We ran PBE0-D3(BJ)/SMD//B3LYP-D4 on Si-Si oxidation in the SiH2(SiH3)-SiH3 silicon cluster model by H2O2(aq) (no further explicit waters, etchant at 1 mol/L, one-step oxidation) (remark: this method missed its lab check; another saddle is lower in this method) and found that its ΔG‡ at 25 °C (maximum rise in G from the reactants or any prior minimum) is 163.5 kJ mol⁻¹ and its per-bond log10 TST rate (rate in s⁻¹) for 1 M etchant at T = 25 °C is -15.8.

When the aqueous cleavage of the Hf-O bond of Hf(OH)3-OTi(OH)3 (a cluster model of doped or mixed HfO2) by acid hydrolysis with H3O⁺ (3 further explicit waters, etchant at 1 mol/L, hydrolysis) is calculated with ωB97M-V/C-PCM//B3LYP-D4 (remark: this method missed its lab check; the metal has fewer neighbors than in many solids, so may react far more easily than its film; the metal may hold too few waters; ωB97M-V's barriers on metals are below measured ones; forms with a further bridge, which can be much lower, were left out), the ΔG‡ at 25 °C (maximum rise in G from the reactants or any prior minimum) is 68.2 kJ mol⁻¹ and the per-bond log10 TST rate (rate in s⁻¹) for 1 M etchant at T = 25 °C is 0.8.